DFT results

rhombohedral Ce3S8TiTl3 (space group R-3m) by r²SCAN+rVV10 -> states at Fermi level with spin-orbit coupling 0.44 per eV per atom